With DFT-PBE, we obtain for substitutional gallium on the zinc site (next to 3 Sn and 7 Zn) in Zn3Sn (Pmmn) (doped with 16.7% gallium) an electronic density of states near the Fermi level (within about 0.4 eV) of 0.365 states/eV per atom.
With DFT-PBE, we obtain for Ti2CN (P4/mmm) an electronic density of states near the Fermi level (within about 0.4 eV) of 0.309 states/eV per atom.
With DFT-PBE, we obtain for substitutional phosphorus on the sulfur site (site 6 of 8) in NbW2MoS8 (Cm) (doped with 6.25% phosphorus) an electronic density of states near the Fermi level (within about 0.4 eV) of 0.329 states/eV per atom.
Calculations on As substituting for Sn in GeSi2C2Sn (I-4m2) (1 in 5) with AM05 yield an electronic density of states near the Fermi level (within about 0.4 eV) of 0.136 states/eV per atom.
With DFT-r2SCAN, we obtain for a neutral carbon-on-nitrogen antisite in Ti4C3N (R-3m) (32-atom supercell) an electronic density of states near the Fermi level (within about 0.4 eV) of 0.175 states/eV per atom.
With DFT-PBE, we obtain for substitutional hafnium on the tantalum site (next to 2 As and 4 P) in ordered TaAs0.5P0.5 (Imm2) (doped with 25% hafnium) (remark: doubtful) an electronic density of states near the Fermi level (within about 0.4 eV) of 0.411 states/eV per atom.
With AM05, we obtain for Ge3C (P-4m2) an electronic density of states near the Fermi level (within about 0.4 eV) of 0.139 states/eV per atom and an enthalpy of mixing ΔH_mix with respect to pure Fd-3m carbon and Fd-3m germanium of 550.7 meV/atom.
With DFT-PBE, we obtain for a neutral Fe vacancy in Fe3N (P6322) (24-atom cell) an electronic density of states near the Fermi level (within about 0.4 eV) of 0.882 states/eV per atom, a DOS spin polarization near EF of -42.54 %, a net spin magnetic moment per cell of 34.76 μ_B and a largest local spin magnetic moment μ_spin of 2.172 μ_B.
With BLYP, we obtain for a neutral Ta vacancy (14-fold site) in Ta3V (P2/m) (under -0.8% of biaxial strain in the (001) plane ({211} on the underlying cubic axes), 32-atom cell) an electronic density of states near the Fermi level (within about 0.4 eV) of 1.332 states/eV per atom.
With DFT (LDA), we obtain for substitutional titanium on the vanadium site in rock salt VC (Fm-3m) (doped with 25% titanium) an electronic density of states near the Fermi level (within about 0.4 eV) of 0.470 states/eV per atom.
With DFT-PBE, we obtain for ordered Hf0.5Zr0.5N (Pm) an electronic density of states near the Fermi level (within about 0.4 eV) of 0.311 states/eV per atom.
With PBE+D3(BJ), we obtain for a neutral missing germanium atom (next to 3 Ge and 1 Si) in Ge2SiC (P3m1) (32-atom supercell) an electronic density of states near the Fermi level (within about 0.4 eV) of 0.153 states/eV per atom.
With DFT-PBEsol, we obtain for substitutional tellurium on the bromine site in RuIrBr6 (P-31m) (substituted fraction x = 1/18) an electronic density of states near the Fermi level (within about 0.4 eV) of 0.488 states/eV per atom.
Calculations on substitutional zirconium on the titanium site (6-fold site) in Ti2NbCAs2 (P3m1) (substituted fraction x = 1/8) with DFT-PBE yield an electronic density of states near the Fermi level (within about 0.4 eV) of 0.591 states/eV per atom.
Calculations on InGaNAs (P3m1) with DFT-PBEsol yield an electronic density of states near the Fermi level (within about 0.4 eV) of 0.089 states/eV per atom.
With optB88-vdW, we obtain for MoN (P63/mmc) an electronic density of states near the Fermi level (within about 0.4 eV) of 0.408 states/eV per atom.